Computed values

DFT-r2SCAN predicts that Ca₂SnPF₃ [P3̄m1] has a magnetization M of 0.00 Bohr magnetons per atom.
DFT-r2SCAN gives Fe5Ga2Al [I4/mmm] a maximum atomic magnetic moment μ_max of 2.74 μB, a Js of 1.41 T, an absolute DOS spin polarization at EF of 39 % and an energy change from FM to the most stable non-FM ordering of 23 meV per magnetic atom.
DFT-r2SCAN gives Au2Ga2SiO4 [P-4] a magnetization M of 0.00 Bohr magnetons per atom.
DFT-r2SCAN gives Cu₄HfO₄ [Immm] a ρ of 6.87 g/cc, an energy above the convex hull of competing phases of 125 meV atom⁻¹ and a cohesion energy of 5.18 eV atom⁻¹.
diffusion Monte Carlo on cohesion (with LDA's fixed nodes, against r2SCAN) predicts that Si₃B₂₂C₄ [Cm] has a DMC correction to the cohesive energy of -0.13 eV atom⁻¹.
DFT-r2SCAN predicts that Fe₃Ir₄Ga [Im3̄m] has a magnetization M of 0.00 Bohr magnetons per atom.
r2SCAN+U+rVV10 predicts that Mn2SnSiO6 [Pnma] has a formation energy of -2.26 eV atom⁻¹.
a learned potential, on a structure that the potential relaxed and DFT didn't predicts that CsLaAu4 [P4/nbm] has a volume of the MLFF-optimized structure without DFT optimization of 26.88 A^3/atom, an E_f (MLIP energy and geometry, not DFT-relaxed) of -0.262 eV atom⁻¹ and a MLP-predicted formation energy with respect to competing phases for a structure relaxed by the MLP only, without DFT of 249 meV atom⁻¹.
r2SCAN+DMFT at 600 K with a fixed double counting predicts that MnZn2As2 [Ima2] has a percentage of magnetic-ion-derived states at the poorer edge of the DMFT gap Eg, reported as 0 if Eg is zero or set by a wide band of 33 % and a DMFT lasting moment m averaged over the Mn sites of 3.99 μB.
r2SCAN+rVV10 predicts that LiSbF₆ [R3̄] has a ρ of 4.19 g/cc, an energy above the convex hull of competing phases of -149 meV atom⁻¹ and a cohesion energy of 4.00 eV atom⁻¹.
DFT-r2SCAN gives Cu3HfO5 [P-1] a mean atomic volume of 10.8 A^3/atom.
DFT-HSE06 predicts that Sr3Al3N5 [P-1] has a mean atomic volume of 14.6 A^3/atom.
DFT-HSE06 predicts that FeGeSi [Cmce] has a calculated bandgap of 1.33 eV.
DFT-r2SCAN gives MnNi₄Be₂Ga [P4/mmm] a formation energy of -0.37 eV atom⁻¹.
r2SCAN+rVV10 predicts that AlTiS₃ [P3̄m1] has a ρ of 2.85 g/cc, an energy above the convex hull of competing phases of 99 meV atom⁻¹, a cohesion energy of 4.94 eV atom⁻¹ and a DOS at the Fermi level of 0.25 per eV per atom.
r2SCAN+U predicts that NiAl₃O₄(OH)₄ [P1̄] has a ρ of 3.78 g/cc and an energy above the convex hull of competing phases of 19 meV atom⁻¹.